Calculated properties

compound, symmetry, system, functional, remark, result
amorphous HfO2 with 6.7 OH per nm², -, "reaction O-H* + HfCpCl3 → O-Hf(C5H5)Cl2* + HCl (HfCpCl3 = trichloro(cyclopentadienyl)hafnium) at a full inhibitor layer of bis(dimethylamino)dimethylsilane (bound by SiMe2(NMe2)2 + H* → SiC4H12N* + C2H7N; 1.7 per nm²), less one molecule per cell,, 1.19 nm² cell, gas at 10 Pa", transition-state theory on ωB97M-V//r2SCAN+rVV10, "not checked against measurements; from a constrained structure, not a true saddle; one patch of a glass that a learned potential made; with estimated vibrations", log10 of the forward rate constant from the adsorbed state (s⁻¹) at 250 °C 8.5
a-In–Ga–Zn–O with cation ratio In:Ga:Zn = 4:2:3, -, "Zn atom (bonded to 4 O; 3.69 Å from the defect) at an O vacancy holding one H (charge +1; as H on metal; the missing O was bonded to 1 In, 1 Ga and 2 Zn; nearest metals Zn at 1.8 Å, Zn at 2.1 Å, In at 2.5 Å, Ga at 2.9 Å and Zn at 3.4 Å)", r2SCAN meta-GGA, "not checked against measurements; a learned potential made the glass; without the cell's charged background, about 0.2 eV higher per unit of positive charge; with the core hole its sign may differ", "initial-state chemical shift of the Zn 1s binding energy from its mean in the defect-free film 0.23 eV; Zn 1s BE shift (initial state only, same atom, defective minus pristine) 0.10 eV"
"sulfur interstitial impurity at the Σ75 asymmetric boundary in bcc molybdenum ((3 -4 0)/(2 -11 10), 52.2° misorientation)", -, "number 2 of 93 candidate sites, most stable first, ranked by a machine-learned force field, solute areal density 0.67 nm⁻²", r2SCAN meta-GGA, -, minimum S–Mo separation 2.32 angstrom; S solute Bader net charge -1.26 e; Voronoi polyhedron volume of the S impurity 13.3 Å^3
gaseous SiF2, -, name: silicon difluoride, ωB97X-D3(BJ), -, zero-point vibrational energy (ZPVE) 0.128 eV
an interstitial N2 molecule in amorphous Ga-Zn oxide (Ga:Zn = 2:1), -, "at a site beside a void where it rests at charge 0 as an N2 molecule, with N bonded to no metal, and N bonded to Zn at 2.34 Å, Fermi level at the conduction band minimum, against N2 gas", r2SCAN meta-GGA, a learned potential made the glass; not checked against measurements; without dispersion; one site in one model, energy required to form the defect in charge state 0 0.51 eV
"stepped silicon (001)-(2×1) surface, rebonded SB edge structure, all other surface sites capped by H", -, "reaction Cl* + H* → HCl(g) (recombinative desorption) at two neighbouring rebonded atoms at a step's foot (Ge-Cl and Ge-H), surface cell area 4.73 nm²", HSE06-D3(BJ)//r2SCAN+rVV10, not checked against measurements, E_rxn to fully separated products 2.40 eV
beta-Ga2O3, C2/m, "Cl on O's site, threefold (two octahedral Ga neighbors) O site, charge +1, no free-carrier scattering, 1e20 defects/cm³", HSE06 (partly with r2SCAN force constants) + T-matrix and Boltzmann transport, the same calculation in r2SCAN missed its lab check on dopants that give free carriers; the defect's scattering is probably a little low, mean phonon-defect scattering rate at 1.5 THz (force-constant perturbation only) 1.1 ns⁻¹; mean phonon-defect scattering rate at 2 THz (force-constant perturbation only) 5.4 ns⁻¹; mean phonon-defect scattering rate at 3 THz (force-constant perturbation only) 31 ns⁻¹; mean phonon-defect scattering rate at 4 THz (force-constant perturbation only) 62 ns⁻¹; mean phonon-defect scattering rate at 6 THz (force-constant perturbation only) 66 ns⁻¹
gaseous trimethylaluminium (AlMe3), -, "C atom (bonded to 3 H and Al; one of 3 alike), isolated molecule", r2SCAN+rVV10, -, shortest C–H bond length 1.09 angstrom; longest C–H bond length 1.10 angstrom; C-Al bond distance 1.95 angstrom